Computed values

When Ge₃C₂ [Imm2, No. 44] is calculated with r2SCAN, the formation energy per atom is 0.46 eV atom⁻¹.